DFT results

When tetragonal Ba2Sb (I4/mmm) is calculated with DFT (PBEsol), the phonon-limited (1/ρ)(dρ/dT) at T = 300 K is 0.34 % per K.

When cubic AcH2 (Fm-3m) is calculated with DFT (PBEsol), the phonon-limited (1/ρ)(dρ/dT) at T = 300 K is 0.40 % per K.